Relaxed structures from a DFT study of interstitial Au in Al2SbAs (P-4m2)

They can include metastable forms and reference structures, such as a clean host or a free molecule. Learned potentials proposed many of the starting structures, and made any amorphous part.

A periodic cell (Al24As12AuSb12, charge +1), relaxed in r2SCAN+rVV10:
49
Lattice="-4.1789 -8.3578 -5.9181 4.1789 -8.3578 5.9181 -8.3578 4.1789 5.9181" pbc="T T T"
As -2.083 -10.483 -2.909
As -6.312 -6.274 -2.909
As -2.068 -6.287 -2.838
Al -2.074 -12.611 -1.617
Al -6.271 -8.381 -1.585
Al -6.275 -4.149 -1.61
Al -2.072 -8.412 -1.541
Al -2.102 -4.176 -1.525
Sb -4.184 -8.362 0.009
Sb -8.369 -8.333 -0.008
Sb -8.38 -4.162 0.009
Sb -4.218 -4.188 0.032
Sb 0.007 -4.215 0.039
Sb -0.054 -0.075 0.04
Al -4.152 -10.467 1.561
Al 0.055 -10.488 1.635
Al -8.402 -6.273 1.614
Al -4.179 -6.286 1.606
Al -0.005 -6.316 1.605
Al -4.17 -2.097 1.611
Al -0.026 -14.694 1.708
Al 0.011 -2.153 1.655
Al -8.32 -2.05 1.68
As -6.278 -10.482 2.858
As -2.074 -10.459 2.931
As -6.286 -6.269 2.937
As 2.117 -10.48 3.001
As -2.088 -6.283 2.959
As -6.234 -2.104 3.004
As -2.091 -2.106 2.978
Al -6.227 -8.376 4.245
Al -6.333 -12.57 4.258
Al -2.049 -8.378 4.286
Al 2.068 -8.372 4.315
Al -6.267 -4.208 4.327
Al -2.07 -4.199 4.315
Al -6.286 -0.006 4.333
Sb -8.338 -8.412 5.938
Sb 0 -8.374 5.928
Sb -4.121 -8.334 5.911
Sb -8.331 -4.237 5.949
Sb -4.164 -4.193 5.898
Sb 0.028 -4.203 5.909
Au -6.281 -10.467 5.969
Al -4.193 -6.252 7.521
Al -0.006 -6.28 7.507
Al -4.209 -2.09 7.458
As -2.098 -6.304 8.861
As -6.259 -2.134 8.857

A periodic cell (Al24As12AuSb12, charge +1), relaxed in r2SCAN+rVV10 with forces of up to 0.14 eV/Å left:
49
Lattice="-4.1789 -8.3578 -5.9181 4.1789 -8.3578 5.9181 -8.3578 4.1789 5.9181" pbc="T T T"
As -2.085 -10.456 -2.939
As -6.342 -6.272 -2.894
As -2.076 -6.248 -2.868
Al -2.081 -12.568 -1.622
Al -6.273 -8.386 -1.58
Al -2.083 -8.385 -1.576
Al -6.255 -4.128 -1.626
Al -2.113 -4.124 -1.56
Sb -0.002 -12.58 0.02
Sb -4.179 -8.356 0.001
Sb -8.358 -8.346 0.008
Sb -8.321 -4.193 0.022
Sb -4.208 -4.19 0.026
Sb -0.009 -4.184 0.01
Sb -0.08 -0.049 0.001
Al -4.161 -10.46 1.556
Al 0.021 -10.46 1.595
Al -8.366 -6.29 1.637
Al -4.192 -6.288 1.611
Al -0.023 -6.28 1.582
Al -4.158 -2.096 1.6
Al 0.013 -2.12 1.627
Al -0.094 -14.653 1.699
Al -8.26 -2.062 1.697
As -6.269 -10.496 2.879
As -2.084 -10.434 2.926
As 2.091 -10.435 2.963
As -6.27 -6.327 2.987
As -2.095 -6.272 2.952
As -6.198 -2.123 3.031
As -2.08 -2.098 2.967
Al -6.295 -12.582 4.258
Al -6.234 -8.447 4.318
Al -2.067 -8.358 4.295
Al 2.038 -8.327 4.275
Al -6.253 -4.24 4.342
Al -2.072 -4.191 4.31
Al -6.27 -0.015 4.347
Sb -4.122 -8.362 5.94
Sb -0.002 -8.369 5.922
Sb -8.347 -4.198 5.923
Sb -4.152 -4.199 5.912
Sb 0.022 -4.196 5.905
Au -6.278 -10.701 6.153
Al -4.189 -6.262 7.523
Al -0.017 -6.276 7.498
Al -4.199 -2.098 7.473
As -6.277 -2.086 8.835
As -2.093 -6.316 8.869

A periodic cell (Al24As12AuSb12, charge -1), relaxed in r2SCAN+rVV10:
49
Lattice="-4.1789 -8.3578 -5.9181 4.1789 -8.3578 5.9181 -8.3578 4.1789 5.9181" pbc="T T T"
As -6.298 -6.286 -2.959
As -2.071 -6.259 -2.861
Al -2.149 -12.529 -1.627
Al -6.279 -8.362 -1.589
Al -2.088 -8.367 -1.574
Al -6.226 -4.2 -1.615
Al -2.065 -4.161 -1.567
Sb -0.112 -12.483 0.002
Sb -8.349 -8.369 0.022
Sb -4.187 -8.355 0.004
Sb -8.246 -4.271 0.028
Sb -4.159 -4.194 0.014
Sb -0.101 -0.07 -0.007
Al -0.028 -14.628 1.588
Al -4.183 -10.464 1.565
Al -0.039 -10.425 1.594
Al -8.307 -6.314 1.649
Al -4.21 -6.277 1.618
Al -0.007 -6.267 1.583
Al -8.303 -2.099 1.614
Al -4.152 -2.1 1.598
Al -0.008 -2.115 1.608
As -6.277 -10.498 2.868
As 2.068 -10.47 2.934
As -10.448 -6.257 2.95
As -2.091 -6.266 2.943
As -2.11 -10.447 2.968
As -6.255 -6.339 3.038
As 2.077 -6.275 2.95
As -6.208 -2.121 2.984
As -2.079 -2.106 2.982
Al 2.045 -8.383 4.277
Al -2.066 -8.34 4.307
Al -6.255 -4.22 4.312
Al -2.117 -4.196 4.333
Al -6.237 -0.03 4.319
Al -6.256 -12.525 4.362
Al -6.269 -8.513 4.417
Sb 0.003 -8.373 5.913
Sb -4.088 -8.316 5.947
Sb -8.344 -4.17 5.918
Sb -4.196 -4.209 5.937
Sb -0.029 -4.212 5.918
Sb -8.322 -0.006 5.923
Au -6.254 -10.567 6.061
Al -0.035 -6.297 7.527
Al -4.197 -2.113 7.49
Al -4.158 -6.266 7.558
As -2.09 -6.295 8.928

A periodic cell (Al24As12AuSb12, atomic moments summing to 0.4 μB), relaxed in r2SCAN+rVV10:
49
Lattice="-4.1789 -8.3578 -5.9181 4.1789 -8.3578 5.9181 -8.3578 4.1789 5.9181" pbc="T T T"
As -2.083 -10.469 -2.939
As -6.303 -6.286 -2.942
As -2.068 -6.286 -2.861
Al -2.114 -12.574 -1.616
Al -6.273 -8.374 -1.589
Al -2.08 -8.399 -1.558
Al -6.25 -4.189 -1.611
Al -2.074 -4.182 -1.553
Sb -0.044 -12.535 0.014
Sb -8.355 -8.36 0.009
Sb -4.185 -8.363 0.011
Sb -8.316 -4.218 0.016
Sb -4.18 -4.191 0.015
Sb -0.058 -0.07 0.02
Al -0.016 -14.662 1.649
Al -4.168 -10.468 1.575
Al 0.006 -10.456 1.623
Al -8.356 -6.296 1.625
Al -4.185 -6.277 1.606
Al -0.004 -6.293 1.603
Al -8.323 -2.09 1.64
Al -4.159 -2.104 1.604
Al 0.004 -2.139 1.634
As -6.278 -10.479 2.885
As -2.093 -10.461 2.957
As 2.092 -10.48 2.971
As -6.268 -6.272 2.971
As -2.089 -6.28 2.957
As -6.225 -2.108 2.983
As -2.084 -2.111 2.98
Al -6.285 -12.559 4.31
Al -6.259 -8.385 4.302
Al -2.063 -8.368 4.301
Al 2.064 -8.385 4.305
Al -6.262 -4.196 4.322
Al -2.097 -4.201 4.328
Al -6.258 -0.022 4.323
Sb 0.002 -8.377 5.923
Sb -4.123 -8.333 5.926
Sb -8.339 -4.204 5.939
Sb -4.182 -4.206 5.924
Sb -0.005 -4.209 5.922
Sb -8.332 -0.027 5.941
Au -6.276 -10.465 5.96
Al -4.18 -6.267 7.543
Al -0.022 -6.294 7.52
Al -4.201 -2.106 7.486
As -2.096 -6.305 8.892
As -6.268 -2.121 8.872

A periodic cell (Al48As24AuSb24, charge +1), relaxed in r2SCAN+rVV10:
97
Lattice="0 8.3578 11.8363 8.3578 -12.5367 0 8.3578 12.5367 0" pbc="T T T"
Sb 4.192 -4.183 -0.001
Au 2.084 1.179 0.657
Al 8.222 -10.41 1.625
Al 8.343 -6.246 1.588
Al 4.207 -2.123 1.624
Al 8.36 -2.084 1.586
Al 12.541 -2.082 1.586
Al 4.315 2.127 1.633
Al 8.374 2.102 1.582
Al 12.524 2.103 1.581
Al 4.198 6.287 1.585
Al 8.359 6.269 1.595
Al 12.539 6.267 1.593
Al 8.334 10.409 1.623
As 10.45 -6.2 2.921
As 10.45 -2.055 2.943
As 10.449 2.107 2.946
As 10.449 6.288 2.949
As 10.448 10.483 2.939
As 6.265 -6.263 2.96
As 6.289 -2.098 2.976
As 6.335 2.089 3.016
As 14.564 2.089 3.014
As 6.273 6.274 2.961
As 6.252 10.438 2.977
As 2.096 2.15 3.073
Al 6.277 -4.185 4.333
Al 10.446 -4.134 4.312
Al 2.093 -0.001 4.346
Al 6.284 -0.019 4.346
Al 10.45 0.025 4.31
Al 14.615 -0.019 4.345
Al 6.283 4.203 4.34
Al 10.448 4.196 4.305
Al 14.616 4.203 4.339
Al 2.089 4.322 4.333
Al 6.267 8.352 4.334
Al 10.447 8.378 4.305
Sb 8.358 -8.341 5.917
Sb 8.369 -4.168 5.918
Sb 4.184 0.024 5.916
Sb 8.378 0.018 5.92
Sb 12.522 0.017 5.921
Sb 4.181 4.194 5.912
Sb 8.376 4.181 5.918
Sb 12.523 4.18 5.914
Sb 4.171 8.363 5.912
Sb 8.366 8.375 5.91
Sb 12.533 8.37 5.904
Sb 8.36 12.56 5.915
Al 8.361 -6.251 7.513
Al 8.372 -2.075 7.496
Al 4.174 2.109 7.513
Al 8.369 2.099 7.522
Al 12.531 2.1 7.521
Al 4.182 6.283 7.51
Al 8.381 6.277 7.495
Al 12.518 6.274 7.492
Al 4.17 10.457 7.492
Al 8.379 10.47 7.493
Al 12.519 10.466 7.489
Al 8.366 14.644 7.513
As 6.261 -2.025 8.825
As 6.283 6.286 8.846
As 14.613 6.285 8.845
As 6.276 10.511 8.827
As 10.451 -2.101 8.869
As 6.267 2.126 8.865
As 10.45 2.078 8.896
As 2.093 6.245 8.886
As 10.45 6.272 8.875
As 10.45 10.452 8.875
As 10.449 14.632 8.878
As 6.272 14.661 8.866
Al 6.371 8.418 10.11
Al 14.522 8.418 10.107
Al 6.255 0.041 10.224
Al 6.275 4.208 10.234
Al 10.449 4.18 10.237
Al 14.622 4.207 10.233
Al 2.09 8.33 10.209
Al 10.446 8.359 10.232
Al 10.447 12.541 10.234
Al 6.286 12.577 10.227
Al 10.447 -0.021 10.258
Al 2.092 4.165 10.26
Sb 8.333 0.016 11.834
Sb 8.359 4.19 11.826
Sb 12.539 4.191 11.826
Sb 4.376 8.29 11.818
Sb 16.519 8.281 11.813
Sb 8.36 8.367 11.828
Sb 12.535 8.369 11.825
Sb 4.205 12.547 11.833
Sb 8.362 12.547 11.828
Sb 12.536 12.546 11.824
Sb 8.35 16.709 11.832

A periodic cell (Al48As24AuSb24, charge -1), relaxed in r2SCAN+rVV10:
97
Lattice="0 8.3578 11.8363 8.3578 -12.5367 0 8.3578 12.5367 0" pbc="T T T"
Sb 4.15 -0.008 0.019
Sb 12.552 -0.006 0.02
Al 8.346 -10.456 1.574
Al 8.351 -6.255 1.592
Al 4.206 -2.116 1.602
Al 8.352 -2.081 1.594
Al 12.492 -2.117 1.6
Al 4.204 2.116 1.584
Al 8.351 2.079 1.585
Al 12.493 2.119 1.583
Al 8.352 6.248 1.588
Al 4.17 6.265 1.591
Al 12.532 6.265 1.59
Al 8.347 10.445 1.57
As 6.262 -6.232 2.957
As 10.439 -6.233 2.957
As 6.282 -2.081 2.963
As 10.419 -2.082 2.965
As 6.28 2.078 2.95
As 10.419 2.078 2.952
As 2.167 2.182 2.958
As 14.532 2.184 2.95
As 6.262 6.233 2.951
As 10.44 6.234 2.953
As 6.178 10.354 2.959
As 10.523 10.353 2.967
Au 8.38 12.526 2.955
Al 6.259 -4.16 4.331
Al 10.441 -4.161 4.331
Al 6.274 0.002 4.319
Al 10.441 0.001 4.323
Al 14.646 0.008 4.326
Al 2.107 4.226 4.321
Al 6.265 4.156 4.316
Al 10.436 4.157 4.315
Al 14.592 4.226 4.32
Al 6.233 8.309 4.324
Al 10.465 8.307 4.33
Al 2.087 0.005 4.354
Sb 8.351 -8.363 5.897
Sb 8.35 -4.175 5.926
Sb 4.193 0.008 5.92
Sb 8.356 -0.002 5.914
Sb 12.538 0.009 5.905
Sb 4.186 4.179 5.92
Sb 8.351 4.18 5.917
Sb 12.514 4.183 5.92
Sb 4.164 8.341 5.939
Sb 12.537 8.34 5.942
Sb 8.347 8.371 5.903
Sb 8.357 12.533 6.072
Al 8.35 -6.28 7.505
Al 8.352 -2.085 7.52
Al 4.179 2.096 7.515
Al 8.352 2.086 7.504
Al 12.529 2.093 7.508
Al 4.185 6.25 7.524
Al 8.349 6.285 7.504
Al 12.517 6.25 7.526
Al 4.181 10.458 7.498
Al 12.523 10.453 7.504
Al 8.351 10.416 7.573
Al 8.352 14.66 7.558
As 6.247 -2.073 8.86
As 10.457 -2.074 8.858
As 6.27 2.09 8.87
As 10.437 2.088 8.865
As 2.092 6.248 8.86
As 14.609 6.245 8.862
As 6.27 6.271 8.884
As 10.429 6.272 8.882
As 6.243 10.426 8.895
As 10.458 10.425 8.895
As 6.248 14.646 8.883
As 10.456 14.649 8.883
Al 6.262 0.004 10.236
Al 10.44 0.005 10.233
Al 6.268 4.174 10.23
Al 10.436 4.172 10.226
Al 2.105 8.356 10.183
Al 14.591 8.355 10.18
Al 6.269 12.542 10.219
Al 10.434 12.543 10.215
Al 2.097 4.184 10.251
Al 14.606 4.181 10.252
Al 6.238 8.348 10.265
Al 10.464 8.347 10.264
Sb 8.344 -4.181 11.683
Sb 8.353 0.013 11.829
Sb 4.191 4.172 11.829
Sb 8.354 4.188 11.829
Sb 12.511 4.172 11.828
Sb 8.352 8.354 11.826
Sb 4.184 12.547 11.81
Sb 8.354 12.523 11.82
Sb 12.516 12.548 11.808
Sb 8.352 16.694 11.829

A periodic cell (Al48As24AuSb24, atomic moments summing to 0.4 μB), relaxed in r2SCAN+rVV10:
97
Lattice="0 8.3578 11.8363 8.3578 -12.5367 0 8.3578 12.5367 0" pbc="T T T"
Sb 8.299 -8.33 0.019
Sb 4.179 -4.203 0.008
Sb 8.359 -4.184 0.007
Sb 12.535 -4.181 0.008
Sb 4.256 -0.073 0.007
Sb 16.64 -0.074 0.008
Sb 8.363 -0.008 0.013
Sb 12.533 -0.008 0.01
Sb 4.239 4.204 0.02
Sb 8.365 4.161 0.007
Sb 12.531 4.159 0.006
Sb 8.358 8.333 0.005
Au 2.091 1.893 0.179
Al 8.295 -10.453 1.637
Al 8.349 -6.253 1.621
Al 4.185 -2.134 1.629
Al 8.357 -2.099 1.605
Al 12.537 -2.097 1.606
Al 4.246 2.083 1.639
Al 8.372 2.078 1.608
Al 12.524 2.078 1.607
Al 8.36 6.249 1.603
Al 12.536 6.246 1.603
Al 4.19 6.283 1.619
Al 8.352 10.4 1.628
As 6.258 -6.284 2.976
As 10.448 -6.268 2.964
As 6.275 -2.111 2.982
As 10.447 -2.095 2.968
As 6.314 2.073 3.004
As 10.447 2.078 2.972
As 14.582 2.074 3.001
As 6.279 6.252 2.976
As 10.447 6.254 2.967
As 6.261 10.426 2.981
As 10.447 10.438 2.973
As 2.09 2.091 3.055
Al 6.263 -4.201 4.338
Al 10.446 -4.183 4.33
Al 6.277 -0.023 4.344
Al 10.447 -0.01 4.334
Al 14.617 -0.022 4.342
Al 6.283 4.17 4.347
Al 10.447 4.166 4.332
Al 14.613 4.171 4.346
Al 6.273 8.335 4.338
Al 10.444 8.342 4.331
Al 2.09 -0.025 4.356
Al 2.09 4.207 4.355
Sb 8.356 -4.205 5.92
Sb 4.187 -0.017 5.932
Sb 8.362 -0.007 5.929
Sb 12.533 -0.005 5.93
Sb 4.188 4.173 5.927
Sb 8.369 4.162 5.938
Sb 12.527 4.164 5.935
Sb 4.181 8.33 5.918
Sb 8.362 8.341 5.93
Sb 12.531 8.34 5.927
Sb 8.351 12.517 5.932
Sb 8.351 16.708 5.929
Al 8.355 -6.284 7.528
Al 8.348 -2.107 7.494
Al 4.177 2.08 7.516
Al 8.375 2.074 7.537
Al 12.523 2.077 7.536
Al 4.184 6.252 7.527
Al 8.37 6.252 7.526
Al 12.527 6.252 7.524
Al 4.189 10.429 7.493
Al 8.364 10.43 7.524
Al 12.532 10.431 7.52
Al 8.362 14.615 7.516
As 10.448 -2.124 8.81
As 6.267 -2.094 8.873
As 10.448 2.048 8.916
As 6.266 2.086 8.874
As 2.09 6.225 8.881
As 6.276 6.252 8.88
As 10.448 6.252 8.897
As 14.618 6.254 8.88
As 6.269 10.443 8.874
As 10.449 10.427 8.89
As 6.271 14.623 8.875
As 10.448 14.601 8.882
Al 6.242 -0.001 10.228
Al 2.09 4.147 10.247
Al 10.447 4.152 10.247
Al 2.09 8.327 10.229
Al 6.31 8.35 10.214
Al 14.587 8.351 10.214
Al 6.295 12.535 10.229
Al 10.447 12.516 10.248
Al 10.448 -0.087 10.291
Al 6.269 4.167 10.251
Al 14.624 4.167 10.25
Al 10.446 8.341 10.256

A periodic cell (Al48As24AuSb24, charge -1), relaxed in r2SCAN+rVV10 with forces of up to 0.13 eV/Å left:
97
Lattice="0 8.3578 11.8363 8.3578 -12.5367 0 8.3578 12.5367 0" pbc="T T T"
Sb 8.372 -4.18 0.011
Sb 12.531 4.146 0.018
Sb 8.378 4.177 -0.001
Sb 8.322 8.357 0.015
Sb 12.533 -0.137 0.102
Al 4.175 6.21 1.484
Al 8.354 -10.456 1.593
Al 8.301 -6.286 1.586
Al 4.175 -2.123 1.584
Al 8.318 -2.063 1.586
Al 4.175 2.038 1.602
Al 12.533 2.033 1.588
Al 8.354 2.084 1.595
Al 12.534 6.245 1.6
Al 8.4 6.253 1.594
Al 8.388 10.474 1.589
Al 12.533 -2.32 1.741
As 10.345 -6.361 2.943
As 6.241 -6.265 2.971
As 6.242 -2.112 2.954
As 10.339 -1.994 2.978
As 6.263 2.048 2.963
As 2.084 2.05 2.961
As 10.441 2.119 2.96
As 14.624 2.116 2.961
As 6.358 6.177 2.95
As 10.464 6.274 2.969
As 10.465 10.428 2.953
As 6.367 10.542 2.984
Au 4.178 8.033 3.151
Al 6.254 -4.186 4.325
Al 10.4 -4.116 4.335
Al 2.092 -0.031 4.319
Al 6.251 -0.034 4.322
Al 10.399 0.049 4.331
Al 14.658 0.049 4.334
Al 2.058 4.139 4.314
Al 6.287 4.136 4.316
Al 10.445 4.189 4.329
Al 14.622 4.187 4.33
Al 10.456 8.354 4.323
Al 6.307 8.422 4.354
Sb 8.33 -4.191 5.938
Sb 4.169 0 5.931
Sb 8.322 -0.014 5.938
Sb 12.526 0.001 5.893
Sb 4.17 4.192 5.894
Sb 8.355 4.159 5.933
Sb 12.532 4.173 5.933
Sb 8.383 8.344 5.94
Sb 12.531 8.355 5.928
Sb 8.377 12.527 5.936
Sb 8.349 16.696 5.937
Sb 4.164 8.394 6.081
Al 8.359 -6.279 7.516
Al 8.336 -2.102 7.531
Al 4.173 2.109 7.503
Al 8.337 2.07 7.524
Al 12.531 2.069 7.511
Al 4.17 6.248 7.548
Al 8.351 6.254 7.518
Al 12.532 6.261 7.525
Al 8.377 10.436 7.53
Al 12.534 10.443 7.52
Al 8.37 14.604 7.525
Al 4.175 10.511 7.574
As 6.246 -2.112 8.897
As 10.423 -2.073 8.888
As 6.25 2.088 8.887
As 10.428 2.062 8.869
As 2.076 6.238 8.895
As 6.269 6.246 8.889
As 10.432 6.279 8.876
As 14.634 6.289 8.866
As 10.462 10.422 8.899
As 6.286 10.463 8.887
As 6.277 14.595 8.863
As 10.453 14.621 8.888
Al 6.244 -0.016 10.233
Al 10.428 4.169 10.186
Al 14.641 4.173 10.17
Al 2.084 8.356 10.22
Al 6.26 8.358 10.222
Al 6.293 12.533 10.248
Al 10.462 12.519 10.235
Al 10.415 -0.004 10.25
Al 2.059 4.161 10.265
Al 6.28 4.166 10.259
Al 10.483 8.338 10.287
Al 14.58 8.341 10.281
Sb 12.541 4.14 11.69
Sb 8.357 -4.173 11.817
Sb 8.325 -0.008 11.832
Sb 4.17 4.148 11.833
Sb 4.17 8.325 11.825
Sb 8.343 8.368 11.819
Sb 4.174 12.449 11.807

A periodic cell (Al24As12AuSb12, atomic moments summing to 0.4 μB), relaxed in r2SCAN+rVV10:
49
Lattice="-4.1789 -8.3578 -5.9181 4.1789 -8.3578 5.9181 -8.3578 4.1789 5.9181" pbc="T T T"
As -6.25 -6.279 -3.024
Al -6.223 -8.367 -1.68
Al -2.095 -8.384 -1.682
Al -6.26 -4.202 -1.652
Al -2.094 -4.214 -1.674
Al -2.057 -12.538 -1.613
Sb -4.156 -8.383 -0.062
Sb -8.288 -8.343 -0.059
Sb -8.345 -4.209 -0.056
Sb -4.168 -4.211 -0.059
Sb -0.039 -8.434 -0.045
Al 0.016 -14.648 1.541
Al -4.142 -10.463 1.543
Al -4.175 -6.3 1.534
Al -8.358 -2.109 1.507
Al -4.146 -2.113 1.514
Al 0.023 -10.496 1.577
Al -8.341 -6.276 1.555
Al 0.014 -6.305 1.584
Al 0.027 -2.098 1.557
As -6.254 -2.13 2.828
As -6.214 -10.471 2.913
As -2.067 -10.469 2.92
As -10.423 -6.302 2.907
As -6.254 -6.328 2.899
As -2.099 -6.289 2.91
As -10.426 -2.117 2.892
As -2.071 -2.102 2.893
Al -6.266 -4.232 4.23
Al -2.048 -4.19 4.24
Al -6.246 -0.027 4.241
Al -6.247 -12.555 4.257
Al -6.241 -8.392 4.263
Al -2.078 -8.375 4.267
Al 2.118 -8.393 4.3
Sb -8.314 -8.381 5.881
Sb -4.159 -8.362 5.866
Sb 0.011 -8.366 5.867
Sb -4.118 -4.229 5.861
Sb 0.017 -4.193 5.872
Au -6.265 -2.152 5.862
Sb -8.382 0 5.873
Al -4.162 -6.296 7.481
Al 0.012 -6.28 7.462
Al -4.138 -2.097 7.489
As -6.244 -6.287 8.84
As -2.072 -6.275 8.826
As -6.227 -2.104 8.912
Sb -4.142 -4.201 11.796

A periodic cell (Al24As12AuSb12, atomic moments summing to 0.4 μB), relaxed in r2SCAN+rVV10 with forces of up to 0.15 eV/Å left:
49
Lattice="-4.1789 -8.3578 -5.9181 4.1789 -8.3578 5.9181 -8.3578 4.1789 5.9181" pbc="T T T"
As -2.196 -10.464 -2.991
As -6.332 -6.25 -2.984
As -2.213 -6.187 -2.996
Al -2.136 -12.526 -1.626
Al -6.313 -8.34 -1.636
Al -2.197 -8.324 -1.603
Al -6.286 -4.165 -1.627
Al -2.166 -4.132 -1.625
Sb -8.411 -4.176 -0.088
Sb -0.057 -4.167 -0.053
Sb -0.037 -12.512 -0.047
Sb -4.254 -8.34 0.006
Sb -4.224 -4.149 0.007
Sb -0.03 -8.331 0.056
Al -0.093 -14.592 1.548
Al -0.076 -2.092 1.548
Al -0.041 -10.459 1.585
Al -4.216 -10.437 1.585
Al -8.392 -6.294 1.571
Al -4.174 -6.249 1.584
Al -0.015 -6.211 1.59
Al -8.4 -2.047 1.56
Al -4.192 -2.044 1.574
As -6.297 -10.436 2.943
As -2.128 -10.425 2.944
As 2.045 -10.412 2.94
As -2.096 -6.245 2.947
As 2.073 -6.245 2.937
As -2.124 -2.074 2.939
As -6.23 -6.303 2.955
Au -8.379 -4.159 2.989
As -6.242 -2.031 2.956
Al -6.344 -12.527 4.275
Al -6.281 -8.371 4.307
Al -2.107 -8.334 4.295
Al 2.053 -8.325 4.285
Al -6.221 -4.164 4.346
Al -2.093 -4.157 4.298
Al -6.303 0.038 4.309
Sb -4.194 -8.326 5.895
Sb -0.023 -8.325 5.891
Sb 4.128 -8.339 5.898
Sb -4.146 -4.171 5.937
Sb -0.019 -4.165 5.916
Sb -4.21 -0.007 5.897
Al -4.224 -6.265 7.509
Al -0.063 -6.251 7.501
Al -4.2 -2.071 7.504
As -2.143 -6.259 8.86

A periodic cell (Al24As12AuSb12, charge +1), relaxed in HSE06:
49
Lattice="-4.1789 -8.3578 -5.9181 4.1789 -8.3578 5.9181 -8.3578 4.1789 5.9181" pbc="T T T"
As -6.329 -6.272 -2.919
As -2.087 -6.211 -2.85
Al -6.182 -4.113 -1.696
Al -2.11 -12.497 -1.621
Al -6.269 -8.373 -1.577
Al -2.095 -8.358 -1.57
Al -2.103 -4.042 -1.587
Sb -0.03 -12.539 -0.016
Sb -8.341 -8.375 0.026
Sb -4.185 -8.361 0.007
Sb -8.168 -4.263 0.009
Sb -4.181 -4.182 0.002
Au -10.451 -2.991 0.646
Al -0.019 -10.435 1.546
Al -0.138 -14.604 1.61
Al -4.197 -10.456 1.576
Al -8.323 -6.319 1.643
Al -4.184 -6.282 1.596
Al -0.037 -6.259 1.559
Al -4.151 -2.09 1.582
Al -0.012 -2.121 1.609
Al -8.223 -2.068 1.664
As -2.094 -10.4 2.915
As -10.446 -6.226 2.939
As -6.264 -10.485 2.962
As -6.242 -6.316 3.001
As -2.095 -6.257 2.951
As -6.183 -2.118 3.023
As -2.087 -2.093 2.971
Al 1.975 -8.27 4.194
Al -6.259 -12.597 4.288
Al -2.091 -8.335 4.313
Al -6.238 -4.224 4.348
Al -2.088 -4.181 4.32
Al -6.248 -8.414 4.357
Al -6.245 -0.019 4.357
Sb -4.145 -8.373 5.949
Sb -0.007 -8.357 5.909
Sb 3.995 -8.444 5.869
Sb -8.347 -4.169 5.899
Sb -4.154 -4.197 5.934
Sb 0.001 -4.179 5.909
Sb -8.366 0.004 5.899
Al -4.172 -6.27 7.519
Al -0.016 -6.266 7.49
Al -4.171 -2.108 7.507
As -6.292 -6.21 8.829
As -6.291 -2.016 8.815
As -2.082 -6.318 8.883

A periodic cell (Al24As12AuSb12, net moment 1 μB), relaxed in HSE06:
49
Lattice="-4.1789 -8.3578 -5.9181 4.1789 -8.3578 5.9181 -8.3578 4.1789 5.9181" pbc="T T T"
As -6.327 -6.279 -2.924
As -2.076 -6.25 -2.879
Al -2.118 -12.541 -1.619
Al -6.279 -8.372 -1.578
Al -2.086 -8.37 -1.577
Al -6.238 -4.165 -1.616
Al -2.087 -4.141 -1.568
Sb -0.061 -12.521 0.009
Sb -8.353 -8.364 0.024
Sb -4.182 -8.357 0.001
Sb -8.278 -4.237 0.023
Sb -4.177 -4.191 0.016
Sb -0.086 -0.05 -0.008
Al -0.08 -14.625 1.637
Al -4.177 -10.461 1.563
Al -0.017 -10.435 1.588
Al -8.332 -6.303 1.64
Al -4.199 -6.281 1.609
Al -0.013 -6.268 1.579
Al -4.149 -2.098 1.593
Al 0.004 -2.111 1.61
Al -8.263 -2.087 1.656
As -6.271 -10.497 2.895
As 2.074 -10.45 2.945
As -2.091 -6.268 2.947
As -2.101 -10.441 2.951
As -10.444 -6.263 2.961
As -6.259 -6.325 3.011
As -6.192 -2.123 3.009
As -2.076 -2.099 2.974
Al -6.268 -12.577 4.303
Al 2.044 -8.352 4.276
Al -2.072 -8.348 4.306
Al -6.251 -4.228 4.333
Al -2.098 -4.191 4.325
Al -6.249 -0.029 4.34
Al -6.259 -8.471 4.374
Sb -4.114 -8.351 5.945
Sb 0 -8.371 5.913
Sb -8.348 -4.178 5.918
Sb -4.175 -4.205 5.93
Sb -0.008 -4.202 5.913
Sb -8.345 -0.001 5.922
Au -6.262 -10.673 6.125
Al -4.179 -6.271 7.534
Al -0.028 -6.288 7.506
Al -4.193 -2.109 7.49
As -2.095 -6.323 8.889
As -6.278 -2.086 8.856

A periodic cell (Al24As12AuSb12, charge -1), relaxed in HSE06:
49
Lattice="-4.1789 -8.3578 -5.9181 4.1789 -8.3578 5.9181 -8.3578 4.1789 5.9181" pbc="T T T"
As -6.37 -6.19 -2.974
Au -4.144 -8.372 -2.943
Al -2.061 -12.569 -1.602
Al -6.252 -8.341 -1.584
Al -6.314 -4.161 -1.588
Al -2.089 -4.159 -1.593
Al -2.061 -8.36 -1.547
Sb -4.17 -12.504 -0.02
Sb 0.005 -12.547 0.006
Sb -8.385 -4.17 0.025
Sb -4.199 -4.202 -0.025
Sb -0.009 -4.185 0
Sb -4.157 -8.33 0.15
Al -0.024 -14.659 1.562
Al -4.168 -10.453 1.631
Al -0.019 -10.463 1.581
Al -8.314 -6.287 1.593
Al 0.007 -6.258 1.581
Al -8.342 -2.061 1.598
Al -4.214 -2.122 1.569
Al -0.003 -2.085 1.562
Al -4.145 -6.227 1.656
As 2.055 -10.465 2.938
As -2.172 -2.143 2.947
As -6.271 -10.441 2.959
As -2.081 -10.437 2.984
As -10.357 -6.341 2.962
As -6.246 -6.257 2.982
As -2.048 -6.257 2.984
As -6.269 -2.092 2.955
As -10.383 -2.034 2.966
Al 2.047 -8.368 4.249
Al -6.26 -12.549 4.284
Al -6.266 -8.353 4.326
Al -2.071 -8.346 4.32
Al -6.247 -4.169 4.332
Al -2.094 -4.178 4.326
Al -6.282 -0.005 4.314
Sb -4.165 -8.352 5.9
Sb 0.009 -8.362 5.92
Sb -8.318 -4.181 5.938
Sb -4.164 -4.184 5.938
Sb -4.184 0.002 5.901
Al -4.212 -6.279 7.511
Al -0.05 -6.242 7.476
Al -4.176 -2.078 7.501
As -2.116 -6.286 8.852
As -6.267 -2.088 8.853
Sb -4.21 -4.201 11.681
